Simulation summary

We ran r2SCAN+U on ZnCo3F8 [C222] (at 300 K) and found that its 50% thermal conductivity accumulation frequency is 54 1/cm and its 90% thermal conductivity accumulation frequency is 152 1/cm.
We ran r2SCAN on BaTa$_2$O$_6$ [#162] (T = 300 K) and found that its 50% thermal conductivity accumulation frequency is 56 1/cm and its 90% thermal conductivity accumulation frequency is 222 1/cm.
When Mg$_2$ZnN$_2$ [#139] (T = 600 K) is calculated with r2SCAN, the 50% thermal conductivity accumulation frequency is 108 1/cm and the 90% thermal conductivity accumulation frequency is 340 1/cm.
We ran r2SCAN+rVV10 on MnTe$_2$S$_6$ [#12] (T = 300 K) and found that its 50% thermal conductivity accumulation frequency is 49 1/cm and its 90% thermal conductivity accumulation frequency is 124 1/cm.